Crystal & System & Method & Remark & Desorption energy of the gaseous product [eV] \\
\hline
α-cristobalite SiO2(101) with 4.9 single silanols per nm² & etch step (*O)TiF3 + HF(g) → *OH + TiF4(g) (HF breaking the last Ti-O back bond; once the site has reacted with 2 HF; Ti in place of the reacting Si atom; the site also has a dative bond to *OH), 1.63 nm² cell & rev-vdW-DF2//r2SCAN+rVV10 & not checked against measurements; a better way to the gas may need less & 0.42 \\